Computed values

tetragonal C$_{2}$IrU$_{2}$ (I4/mmm) by r2SCAN → enthalpy of formation -0.5 eV per atom
calcite-type indium orthoborate, face: (1 0 4), atoms: as cut by a search for surface states (r2SCAN) → calculated portion of the bandgap spanned by surface states 1.01 eV, calculated energy by which filled surface states extend into the bandgap 0.46 eV, calculated band gap narrowing due to unoccupied surface states 0.55 eV
triclinic O$_{16}$RhZn$_{7}$ (P-1) by r2SCAN → mass density 5.79 g/cm^3, energy above the convex hull of competing phases 293 meV per atom, cohesive energy 3.34 eV per atom
monoclinic S$_{8}$Sn$_{2}$Zr$_{3}$ (C2/m) by r2SCAN → mass density 3.94 g/cm^3, cohesive energy 4.98 eV per atom
cubic Al$_{31}$Co (Pm-3m) by r2SCAN → volume 16 Å³ per atom
monoclinic N$_{3}$SrW (C2/c) by G0W0 with spin-orbit coupling → calculated VBM–CBM gap 2.4 eV
Ag2CuSbTe4 (I-42m) by r2SCAN+rVV10 → calculated VBM–CBM gap 0.0 eV
tetragonal BiO$_{2}$Sm$_{2}$ (I4/mmm) by r2SCAN+rVV10 → bulk elastic modulus 76 GPa